Computed values

1. C12H8Cl3NO2S (P-1): r²SCAN+rVV10 average Bader volume per C atom 10.6 Å³, average Bader volume per H atom 5.7 Å³, average Bader volume per O atom 17.9 Å³, average Bader volume per N atom 13.5 Å³, average Bader volume per S atom 5.5 Å³, average Bader volume per Cl atom 30.2 Å³
2. Rb$_{5}$SI$_{2}$Br (Cmcm): r²SCAN+rVV10 average Bader volume per Rb atom 30.9 Å³, average Bader volume per S atom 46.9 Å³, average Bader volume per I atom 63.5 Å³, average Bader volume per Br atom 48.4 Å³